DFT results

| formula | space group | theory | remark | result |
|---|---|---|---|---|
| Ag2F5KZn | Immm | HSE06 | - | computed electronic band gap 3.4 eV |
| FrNdCdSe3 | Cmcm | HSE06 | 4f levels left out | computed electronic band gap 2.9 eV |
| Y4Pt3 | R-3 | r²SCAN | - | total DOS at the Fermi energy calculated with SOC 0.49 per eV per atom; atomization energy per atom with SOC 5.69 eV per atom |
| AsCr | P63/mmc | r²SCAN | - | unscreened free-electron (Drude) plasma energy 3.05 eV; lowest unscreened intraband plasma energy over electric-field directions 2.76 eV; energy of the lowest plasmon mode 20.14 eV; total solar absorptance of an opaque surface 54 %; T_vis of a 10 nm film 30 %; width of the hyperbolic frequency range 0.00 eV |
| CsFeAlH6 | P312 | r²SCAN | - | abs(CQ) for H 0.061 MHz; frequency of the uppermost H NQR line 0.059 MHz |
| C17H15BrO4 | P-1 | r2SCAN+rVV10 | - | C–H nearest-neighbor distance 1.08 angstrom; C–O nearest-neighbor distance 1.21 angstrom; C–C nearest-neighbor distance 1.39 angstrom; C–Br nearest-neighbor distance 1.90 angstrom |
| Bi2FeIrO8 | Cmmm | r2SCAN+U | - | volume per atom 13 Å³ per atom |
| epsilon-Mn4N | - | r²SCAN | - | electronic DOS at the Fermi energy 0.44 per eV per atom |